Calculated properties

* VRuSi (F-43m): DFT (LDA) density of states N(E) averaged over approximately E_F ± 0.2 eV 1.591 states/eV per atom, average Fermi velocity 2.272 10⁵ m/s, Hill shear modulus 35.56 GPa, isotropic Young's modulus in the Voigt–Reuss–Hill (VRH) scheme 100.7 GPa, C11 241.6 GPa, C12 179.5 GPa
* corundum-type titanium(III) oxide, -0.5% (10-10) biaxial strain: DFT (LDA) (remark: doubtful) density of states N(E) averaged over approximately E_F ± 0.2 eV 0.384 states/eV per atom
* Pt2P (Fm-3m): DFT-PBEsol density of states N(E) averaged over approximately E_F ± 0.2 eV 0.941 states/eV per atom, average Fermi velocity 3.760 10⁵ m/s
* TiSnSe2S2, 2D sheet, keeping the ZrSnSe2S2 lattice: DFT-PBE density of states N(E) averaged over approximately E_F ± 0.2 eV 0.155 states/eV per atom
* HfZrMo2N4 (Pmm2): DFT (LDA) density of states N(E) averaged over approximately E_F ± 0.2 eV 0.322 states/eV per atom
* Sr2HfNbO6 (P4/mmm), at a pressure of 9 GPa: WC density of states N(E) averaged over approximately E_F ± 0.2 eV 0.204 states/eV per atom
* MnRhHg2 (Fm-3m), at a pressure of 3 GPa: DFT (LDA) density of states N(E) averaged over approximately E_F ± 0.2 eV 0.640 states/eV per atom, average Fermi velocity 4.583 10⁵ m/s, spin polarization P close to the Fermi level -24.13 %, maximum spin magnetic moment on a single atom 3.499 μB
* CuSnO2 (P4mm): DFT (LDA) (remark: doubtful: it relaxed to a cell whose proportions differ from the given one's by over 8%) density of states N(E) averaged over approximately E_F ± 0.2 eV 0.465 states/eV per atom, average Fermi velocity 3.333 10⁵ m/s
* NbWS4 (Cm), -1% (100) biaxial strain: PBE+D3(BJ) density of states N(E) averaged over approximately E_F ± 0.2 eV 0.462 states/eV per atom, strain energy 3.300 meV/atom, direction-averaged in-plane stress σ_ip (positive for tension) -2.724 GPa
* Pt3TeSe5 (P3m1), +1.6% (0001) biaxial strain: rev-vdW-DF2 (remark: doubtful) density of states N(E) averaged over approximately E_F ± 0.2 eV 0.362 states/eV per atom
* Cd2CrO4 (I4/mmm), at a pressure of 15 GPa: DFT-PBE density of states N(E) averaged over approximately E_F ± 0.2 eV 0.296 states/eV per atom, spin polarization P close to the Fermi level 82.99 %, maximum spin magnetic moment on a single atom 1.691 μB
* Ni2NH (P-4m2), at 4 GPa: DFT-r2SCAN (remark: doubtful) density of states N(E) averaged over approximately E_F ± 0.2 eV 0.175 states/eV per atom
* TiAl (P4/nmm), +3% uniaxial strain along [110]: DFT-PBE density of states N(E) averaged over approximately E_F ± 0.2 eV 0.942 states/eV per atom
* BaAl4 (I4/mmm), +3% biaxial strain in the (001) plane: DFT (LDA) density of states N(E) averaged over approximately E_F ± 0.2 eV 0.329 states/eV per atom, strain energy 11.21 meV/atom, direction-averaged in-plane stress σ_ip (positive for tension) 2.299 GPa
* PbZn2N2 (P2/m): DFT (LDA) density of states N(E) averaged over approximately E_F ± 0.2 eV 0.216 states/eV per atom
* LiLaBi2 (P4/nmm), uniaxial [110] strain of +1.5%: PW91 (remark: doubtful) density of states N(E) averaged over approximately E_F ± 0.2 eV 0.304 states/eV per atom
* fcc Sb (Fm-3m): DFT-PBE density of states N(E) averaged over approximately E_F ± 0.2 eV 0.716 states/eV per atom, average Fermi velocity 13.52 10⁵ m/s
* IrPtCu6 (P-6m2): LAK density of states N(E) averaged over approximately E_F ± 0.2 eV 0.545 states/eV per atom
* ZrReS4 (P-6m2), +1% (0001) biaxial strain: vdW-DF density of states N(E) averaged over approximately E_F ± 0.2 eV 0.500 states/eV per atom
* Sn5C3Ge2 (P3m1): optB88-vdW density of states N(E) averaged over approximately E_F ± 0.2 eV 0.245 states/eV per atom
* VMoS3Se (P3m1), on the lattice of TaMoS3Se: DFT (LDA) density of states N(E) averaged over approximately E_F ± 0.2 eV 0.339 states/eV per atom, spin polarization P close to the Fermi level -34.58 %, maximum spin magnetic moment on a single atom 0.743 μB
* Cu3Se2 (Cmm2), -1.2% (001) biaxial strain: DFT-r2SCAN density of states N(E) averaged over approximately E_F ± 0.2 eV 0.830 states/eV per atom, strain energy 1.113 meV/atom, direction-averaged in-plane stress σ_ip (positive for tension) -0.862 GPa
* NiCuAl (I4mm), +1% (100) biaxial strain: SCAN density of states N(E) averaged over approximately E_F ± 0.2 eV 0.440 states/eV per atom, average Fermi velocity 6.526 10⁵ m/s
* Ag3Sn (Pm-3m), keeping the Pt3Sn lattice: DFT-r2SCAN density of states N(E) averaged over approximately E_F ± 0.2 eV 0.255 states/eV per atom, average Fermi velocity 12.84 10⁵ m/s
* C15 CaAl2: DFT (LDA) density of states N(E) averaged over approximately E_F ± 0.2 eV 0.467 states/eV per atom
* Ru2CoNiAl4 (R-3m): DFT (LDA) density of states N(E) averaged over approximately E_F ± 0.2 eV 0.202 states/eV per atom
* SrAu4CTe (R3m): DFT-PBE density of states N(E) averaged over approximately E_F ± 0.2 eV 0.645 states/eV per atom
* CoPt2NiSi4 (Pm): rev-vdW-DF2 (remark: doubtful: the average over energy may be far from the value at the Fermi level itself, and can even change the other way) density of states N(E) averaged over approximately E_F ± 0.2 eV 0.302 states/eV per atom
* L12 Pt3Fe: DFT-PBEsol (remark: not the ground state) density of states N(E) averaged over approximately E_F ± 0.2 eV 1.128 states/eV per atom, average Fermi velocity 3.184 10⁵ m/s, spin polarization P close to the Fermi level -37.39 %, Hill shear modulus 91.11 GPa, isotropic Young's modulus in the Voigt–Reuss–Hill (VRH) scheme 244.3 GPa, C11 342.2 GPa
* VNbSe4 (Cmmm), under biaxial strain of +2% in the (001) plane, other dimensions fixed: DFT-PBE density of states N(E) averaged over approximately E_F ± 0.2 eV 0.741 states/eV per atom, spin polarization P close to the Fermi level 19.19 %, maximum spin magnetic moment on a single atom 0.808 μB
* B4N3As (Pmm2): DFT-PBEsol density of states N(E) averaged over approximately E_F ± 0.2 eV 0.046 states/eV per atom
* V3PdCu3Mg (P4mm), +1.2% (001) biaxial strain: DFT-PBE (remark: doubtful: the average over energy may be far from the value at the Fermi level itself, and can even change the other way) density of states N(E) averaged over approximately E_F ± 0.2 eV 0.598 states/eV per atom